A surface Ru atom (bonded to 6 Al and 4 Ru, and to Cl of the adsorbate; 0.1 Å above the adsorbate-free surface's top heavy atom) beside intact adsorbed SiMe3Cl on bare (110) face of RuAl (coverage 1.00 per nm²) was studied in r2SCAN ΔSCF on r2SCAN+rVV10 geometries (remark: its lab check passed, but had no case like this; at best metastable, as a reacted form is lower), where its EB(Ru 3d5/2) − EB(substrate Ru 3d5/2) equals 0.05 eV, its initial-state contribution to the substrate-referenced ruthenium 3d5/2 binding-energy shift equals 0.17 eV and its final-state contribution to the Ru 3d5/2 core-level shift relative to the substrate peak equals -0.12 eV.
Within r2SCAN with semicore states, an O atom (bonded to 2 Ga and 1 Zn at 1.85 to 2.03 Å) in amorphous indium gallium zinc oxide with an atomic ratio of In:Ga:Zn = 1:3:2 (defect-free, quenched sample 7) (remark: such values missed their lab check; a learned potential made the glass; the sign means little, as η is near 1) is found to have a ¹⁷O quadrupolar coupling constant C_Q of 5.00 MHz.
YTe3 [Cmcm, No. 63] (r2SCAN structure, axes a < c < b) was studied in r2SCAN + spin-orbit coupling (remark: without dispersion, so weakly bound layers or chains may lie too far apart), where its specific Sharvin conductance, (111) plane equals 0.398 ×10¹⁵ S/m².
Within r2SCAN, S replacing O in InGaZnO4 [P2/m, No. 10] (with its cations ordered, on the O site with 1 Ga + 3 In neighbours at a mean 2.15 Å, net spin 1 μB at charge +5 and 0 μB at charge +4, in a metastable form at charge +4) (remark: it has rearranged away from the named sites; one charge is never the lowest (negative U); an unsure charge correction; one charge would lose its carrier to a band; such energies were too low in their lab check) is found to have a vertical optical emission energy, conduction band to defect, charge +5 before capture of 1.08 eV and a vertical photoionisation energy for hole release from charge state +5 of 0.71 eV.
Within r2SCAN-D4/SMD//B3LYP-D4, the aqueous oxidation of the Si-Si bond of Si(OH)3-SiH2BH3⁻ (a cluster model of boron-doped silicon) by peracetic acid (3 further explicit waters, etchant at 1 mol/L, one-step oxidation) (remark: this method missed its lab check) is found to have a ΔG‡ at 25 °C (maximum rise in G from the reactants or any prior minimum) of 43.0 kJ mol⁻¹ and a log10 of the per-bond transition state theory rate in s⁻¹ at 25 °C in 1 M etchant of 5.3.
Within LAK on r2SCAN geometries, an In atom (neighbours O at 2.09, 2.12, 2.14, 2.16 and 2.37 Å; nearest metal Ga at 3.08 Å; 4.77 Å from the defect) at an O vacancy holding one H (charge 0; as H on metal; the missing O was bonded to 1 In and 2 Zn; nearest metals In at 1.6 Å, Zn at 2.2 Å, Zn at 2.4 Å, Zn at 3.1 Å and Ga at 3.4 Å) in amorphous indium gallium zinc oxide with an atomic ratio of In:Ga:Zn = 1:1:2 (remark: not checked against measurements; a learned potential made the glass; it may ionize in a larger cell; the isotropic part lacks core polarization; this form is never the stable one in HSE06) is found to have an A_iso(¹¹⁵In) of 265 MHz, a ¹¹⁵In hyperfine coupling tensor principal component (smallest in magnitude) of 259 MHz, a principal hyperfine parameter Aii of ¹¹⁵In (second largest in magnitude) of 260 MHz and a largest-magnitude principal value of the ¹¹⁵In hyperfine tensor of 274 MHz.
Within r2SCAN-D4/SMD//B3LYP-D4, Si–O scission in SiO2 by F⁻(aq) with NH4⁺(aq) (cluster model: Si(OH)F2-OSiH3) (3 further explicit waters, etchant at 1 mol/L, its parts already together, associative path) (remark: this method missed its lab check; the change with temperature is unreliable) is found to have a log10 of the per-bond transition state theory rate in s⁻¹ at 80 °C with 1 M preformed etchant complex of 5.8.
Within r2SCAN+rVV10, the band of the symmetric Al-O stretch of OH bonded to two Al (mixed with the skeletal bend at Al bonded to five O; one mode per cell) on a-Al2O3 surface at a coverage of 7.2 OH/nm² (1.1 nm² cell) (remark: such values missed their lab check in r2SCAN+rVV10; one small patch, and a learned potential made the glass; less sure, as it couples to atoms that were held) is found to have a harmonic normal-mode frequency of 632 cm^-1.